Calculated properties

near-interfacial V_O defect with one S atom added, a-Al2O3 on a-InGaZnO4, 5.1 angstroms inside the Al2O3 (amorphous) from interface 1; HISS (remark: one site in one model; a metastable level in HSE06; the same calculation in HSE06 missed its lab check); (+3/+2) charge transition level above the VBM of amorphous InGaZnO4: 0.87 eV; (+2/+1) charge transition level above the VBM of amorphous InGaZnO4: 3.26 eV; (+1/0) charge transition level above the VBM of amorphous InGaZnO4: 1.76 eV
V_O with 2 N substituted for 2 adjacent O near the amorphous SiO2/amorphous InGaZnO4 interface (model 2), 2.3 angstroms inside the InGaZnO4 (amorphous) from interface 1; TASK (remark: one site in one model; one charge is only metastable; the glass itself may hold the carrier; a nearby site is lower; a lower state of another sort isn't counted; includes a wider rearrangement of the stack; an unsure charge correction; its depth differs with its charge; the same calculation in HSE06 missed its lab check); (+4/+3) charge transition level above the VBM of amorphous InGaZnO4: 3.00 eV